trigonal ordered Cd0.5Zn0.5S (P3m1, trigonal) | Stillinger-Weber (force field) | volume: 22.2 Å³ per atom
monoclinic PtNi3Ge2Si2 (Pm, monoclinic), under 3 GPa pressure | DFT-PBE | lattice constant a: 5.357 Å | lattice constant b: 3.476 Å | lattice constant c: 5.814 Å | density: 8.781 g/cm³ | mean distance to the nearest neighbour: 2.342 Å
tetragonal BaAl4 (I4/mmm, tetragonal), uniaxial strain ∥ [001]: +1.5% | DFT (r2SCAN) | volume: 23.7 Å³ per atom
rhombohedral MgNiTi2O6 (R3, rhombohedral), under 2.5 GPa pressure | DFT-PBEsol | lattice constant a: 5.001 Å | lattice constant c: 13.67 Å | density: 4.623 g/cm³ | mean distance to the nearest neighbour: 1.895 Å | shortest distance from Ti to its first shell of neighbours: 1.862 Å | longest distance from Ti to its first shell of neighbours: 2.089 Å
SiGe (Ama2), +1% uniaxial strain along [010] | GFN1-xTB (tight binding) | energy relative to the unstrained cell: 0.568 meV/atom | uniaxial stress, positive in tension: 0.790 GPa
kappa-Fe3AlC (Pm-3m) | rev-vdW-DF2 | lowest optical phonon at the zone centre (negative if imaginary): 162.6 cm⁻¹
orthorhombic Sn2SbVO6 (Pmm2, orthorhombic) | DFT (LDA) | density of states within about 0.2 eV of the Fermi level: 0.286 states/eV per atom | spin polarisation near the Fermi level: 56.67 % | largest spin moment on one atom: 0.626 μB
3C-SiC (F-43m), -2.4% uniaxial strain along [001] | Tersoff (force field) | energy relative to the unstrained cell: 6.688 meV/atom | uniaxial stress, positive in tension: -9.304 GPa